At the DFT-LDA level, a neutral Al-on-Na antisite in NaAlSe2 (space group I-42d) (32-atom cell, from the pure elements) (remark: doubtful: it includes the strain energy of another functional's geometry) shows an energy of formation of 2.83 eV. According to rev-vdW-DF2, a neutral In monovacancy in orthorhombic Sr5InGe2 (space group Fmmm) (32-atom cell, from the pure elements) (remark: doubtful: it includes the strain energy of another functional's geometry) has an energy of formation of 1.26 eV.